Calculated properties

Q: What does DFT (r2SCAN) give for an unsupported (0001) film with a thickness of 0.98 nm, made of ditantalum nitride (Ta2N) (P-3m1, trigonal) (6 atomic planes, Ta termination top and bottom, bulk-truncated d_12(Ta–N) = 1.26 Å, 300 K, I ∥ [1-100]) (remark: not checked against measurements)?
A: The ballistic conductance per width (Fermi level shifted by -0.2 eV) is 7.35 G₀/nm, the ballistic conductance per width (Fermi level shifted by -0.1 eV) is 6.21 G₀/nm, the ballistic conductance per width (Fermi level shifted by +0.1 eV) is 7.29 G₀/nm and the ballistic conductance per width (Fermi level shifted by +0.2 eV) is 6.63 G₀/nm.

Task: estimate the RPBE on rescaled r2SCAN geometries result for an unsupported (010) film with a thickness of 0.62 nm, made of titanium disilicide (TiSi2) (Fddd, orthorhombic) (shortest axis: a, longest axis: c, atomic layers: 9, termination: Si on both faces (cut 0.72 Å above the next Ti layer), top-face adsorbate: ordered N, coverage: 4.9 atoms/nm², temperature: 300 K, transport direction: [100]) (remark: not checked against measurements; partly reconstructed from the ideal cut).
Answer: ballistic conductance per width (Fermi level shifted by -0.2 eV) 2.67 G₀/nm, ballistic conductance per width (Fermi level shifted by -0.1 eV) 2.14 G₀/nm, ballistic conductance per width (Fermi level shifted by +0.1 eV) 2.62 G₀/nm and ballistic conductance per width (Fermi level shifted by +0.2 eV) 2.65 G₀/nm